{"compound": "SnZrMoSe₆", "space_group": "P3m1, no. 156", "method": "optB88-vdW", "theoretical band gap [eV]": 0.00}
{"compound": "PuRh3", "space_group": "Pm-3m", "system": "+2.4% biaxial strain in the (111) plane", "method": "DFT (PBEsol)", "theoretical band gap [eV]": 0.00, "lab value": "unstrained PuRh3 (AuCu3 type, Pm-3m): band gap = 0 eV (metallic, no gap)"}